PBEsol gives tetragonal Ca1 Ga1 N3 Sr2 [P4/mmm] (under +3.6% shear between [110] and [001]) a lowest zone-center optical phonon frequency (negative if imaginary) of 57.73 cm-1.
HSE06 predicts that rhombohedral Al1 N1 Zr2 [R-3m] has a lowest zone-center optical phonon frequency (negative if imaginary) of 140.6 cm-1.
r²SCAN predicts that CoPt2Ni [P2/m] (+1.2% biaxial strain in the (001) plane) has a net magnetization of 0.8 μB/atom.
r²SCAN gives hexagonal C2 Ga1 Ta4 Zn1 [P-6m2] an electronic DOS in a window of about ±0.2 eV centered on the Fermi energy of 0.341 states/eV per atom.
MACE-MPA-0 (machine-learned potential) gives tetragonal Al1 Hg3 La1 [I4mm] a formation energy of -0.3 eV per atom.
HSE06+D3(BJ) predicts that trigonal Hf1 S6 Sn1 Zr1 [P312] has a bulk modulus B of 43 GPa.
MACE-MPA-0 (machine-learned potential) predicts that rhombohedral Cd2 Ga2 O5 [R3m] (remark: without LO-TO splitting) has a highest-frequency Γ mode without LO–TO splitting of 552 cm-1.
r2SCAN50 gives monoclinic La1 Na2 S3 Sc1 Se1 [Pm] (biaxial ε∥ = -1%, (010) plane) a theoretical energy gap of 5.3 eV.
PBEsol+D3 predicts that CdHg3Te4 [Amm2] (remark: without LO-TO splitting) has a highest-frequency Γ mode without LO–TO splitting of 164 cm-1.
HSE06 gives La2RuTe [R-3m] a formation energy of -0.9 eV per atom.
r²SCAN gives orthorhombic Al3 Cu5 [Cmmm] a cell volume per atom of 12 Å³/atom.
r2SCAN+rVV10 gives tetragonal Al6 Co1 Pd4 Ru1 [I4/mmm] a formation energy of -0.8 eV per atom.